DFT results

RuN3O3Br (space group P6_3mc, No. 186) was studied in HSE06+D3, where its crystal density equals 2.936 g cm⁻³, its mean nearest-neighbor separation equals 1.404 angstrom, its unit-cell edge length a equals 7.354 angstrom, its lattice parameter c equals 6.546 angstrom and its mean distance between the ruthenium site and the 3 closest atoms equals 1.787 angstrom.
Within r2SCAN, Ni3Al5 (space group C2/m) (-1.5% biaxial strain in the (001) plane) is found to have a calculated energy gap of 0.0 eV.
Within r2SCAN, CoCsC4O4 (space group I-4, No. 82) ((001) in-plane biaxial strain of -1%) is found to have a unit-cell edge length a of 8.244 angstrom, a lattice parameter c of 5.370 angstrom, a crystal density of 2.765 g cm⁻³, a mean nearest-neighbor separation of 1.423 angstrom, a minimum first-shell distance around Co of 1.739 angstrom and a distance from Co to its farthest first-shell neighbor of 1.739 angstrom.
Within HSE06, MgSb4O8 (space group P-1) is found to have an atomic volume of 14 Å³ per atom.
RhCoAl2 (space group P4/mmm) (P4/mmm order with 33% unlike pairs) was studied in PET-OMat-S (machine-learned potential), where its atomic volume equals 13 Å³ per atom.
CoPb2SbO6 (space group Fm-3m, No. 225) was studied in rSCAN, where its formation enthalpy equals -1.4 eV/atom.
Within WC, Sn2Co4Mo3 (space group P-3m1, No. 164) (under +2.25% shear between [1-100] and [0001]) is found to have a magnetic moment per atom of 0.7 μ_B/atom.
Within SevenNet-0 (machine-learned potential), In3Cs3P2 (space group R-3m, No. 166) (remark: doubtful: it relaxed to a cell whose proportions differ from the given one's by over 8%) is found to have a GH of 3.52 GPa, a Young's modulus (Voigt–Reuss–Hill average) of 9.83 GPa, an elastic stiffness constant C11 of 20.44 GPa, an elastic stiffness constant C12 of 13.60 GPa, an elastic stiffness constant C13 of 12.15 GPa and an elastic stiffness constant C33 of 24.11 GPa.
Ni4AuRuSi6 (space group Pmm2, No. 25) was studied in WC, where its atomic volume equals 13 Å³ per atom.
PdCo2GeSi2 (space group P4/mmm, No. 123) was studied in PBEsol, where its atomic volume equals 12 Å³ per atom.
Co7Ti (space group Fm-3m, No. 225) was studied in r2SCAN-L (remark: doubtful: it includes the strain energy of another functional's geometry), where its formation enthalpy equals -0.1 eV/atom.
Within HSE06, Zn2SiAs3 (space group Cm, No. 8) is found to have a calculated energy gap of 0.0 eV.
C3H7SbO2 (space group P-1, No. 2) was studied in r2SCAN, where its calculated min. direct gap equals 4.040 eV.
La2Au3AlSn4 (space group P-4m2) was studied in PBEsol, where its atomic volume equals 24 Å³ per atom.
Within MACE-MPA-0 (machine-learned potential), In5ReCe (space group P4/mmm, No. 123) is found to have a lowest q = 0 optical phonon frequency ν_opt (minus sign if imaginary) of 65.60 1/cm.
ZrS2 (space group P-6m2, No. 187) was studied in rev-vdW-DF2, where its median optical transition energy equals 3.647 eV.